## C1 V1 Zr1 [C2/m], fixed ZrTiC cell
r²SCAN results
electron-phonon interaction constant lambda: 0.580
conduction-electron mean free path at 300 K: 2.304 nm

## Cu1 V3 [Cmmm]
r²SCAN results
electron-phonon interaction constant lambda: 0.616
conduction-electron mean free path at 300 K: 3.474 nm

## Os3 Ta1 [Pm-3m]
r²SCAN results
electron-phonon interaction constant lambda: 0.886
conduction-electron mean free path at 300 K: 3.784 nm

## P1 V3 [Pm-3n]
r²SCAN results
electron-phonon interaction constant lambda: 0.329
conduction-electron mean free path at 300 K: 4.820 nm

## As1 Ni1 Zn1 [F-43m]
r²SCAN results
electron-phonon interaction constant lambda: 0.753
conduction-electron mean free path at 300 K: 5.345 nm

## TiNb2RuN2 [Imm2], on the lattice of TiMo2RuN2
r²SCAN results
electron-phonon interaction constant lambda: 0.401
conduction-electron mean free path at 300 K: 3.884 nm

## Rh1 V7 [Im-3m]
r²SCAN results
electron-phonon interaction constant lambda: 1.108
conduction-electron mean free path at 300 K: 2.591 nm

## Al3 Cu1 Ir1 Ru1 [P2/m]
r²SCAN results
electron-phonon interaction constant lambda: 0.305
conduction-electron mean free path at 300 K: 12.06 nm

## Al2 Ni1 Pt1 [Cm]
r²SCAN results
electron-phonon interaction constant lambda: 0.242
conduction-electron mean free path at 300 K: 19.24 nm

## Ba1 Pt2 [Fd-3m]
PBEsol results
electron-phonon interaction constant lambda: 0.349
conduction-electron mean free path at 300 K: 8.208 nm

## Cu1 Y1 Zn1 [Cmcm]
r²SCAN results
electron-phonon interaction constant lambda: 0.443
conduction-electron mean free path at 300 K: 6.190 nm

## Ag2 Al1 Y1 [Fm-3m]
PBEsol results
electron-phonon interaction constant lambda: 0.604
conduction-electron mean free path at 300 K: 5.817 nm

## TaNb2W2Mo [Amm2]
r²SCAN results
electron-phonon interaction constant lambda: 0.345
conduction-electron mean free path at 300 K: 11.71 nm

## ZrVMo [Imma]
PBEsol results
electron-phonon interaction constant lambda: 0.500
conduction-electron mean free path at 300 K: 3.527 nm

## V [Fd-3m]
PBEsol results
remark: doubtful
electron-phonon interaction constant lambda: 0.855
conduction-electron mean free path at 300 K: 1.424 nm
expt.: V (Im-3m): electron–phonon coupling constant = 0.6 (empirical, from tunnelling or Tc measurements)

## Cu2 Ga1 Ti1 [F-43m]
r²SCAN results
electron-phonon interaction constant lambda: 0.416
conduction-electron mean free path at 300 K: 5.144 nm

## Hf1 N3 Zr2 [Immm]
r²SCAN results
electron-phonon interaction constant lambda: 0.846
conduction-electron mean free path at 300 K: 4.625 nm

## Ag6 Ir1 Sc1 [Fm-3m], fixed ScIrRh6 cell
PBEsol results
electron-phonon interaction constant lambda: 0.225
conduction-electron mean free path at 300 K: 8.219 nm

## C1 N1 Nb1 Ta1 [Pmm2], fixed TaWCN cell
r²SCAN results
electron-phonon interaction constant lambda: 0.456
conduction-electron mean free path at 300 K: 5.270 nm

## AuIn [P-1]
PBEsol results
electron-phonon interaction constant lambda: 0.397
conduction-electron mean free path at 300 K: 14.64 nm

## titanium aluminide (TiAl) [Pmma]
r²SCAN results
electron-phonon interaction constant lambda: 0.342
conduction-electron mean free path at 300 K: 4.704 nm

## B2 Ni1 Pt1 [Pmn21], fixed CoNiB2 cell
r²SCAN results
electron-phonon interaction constant lambda: 0.498
conduction-electron mean free path at 300 K: 5.454 nm

## Co1 Ni3 Si8 [Pm-3m]
r²SCAN results
electron-phonon interaction constant lambda: 0.162
conduction-electron mean free path at 300 K: 29.82 nm

## Nb1 P1 Sn1 W1 [Imm2]
r²SCAN results
electron-phonon interaction constant lambda: 0.193
conduction-electron mean free path at 300 K: 12.57 nm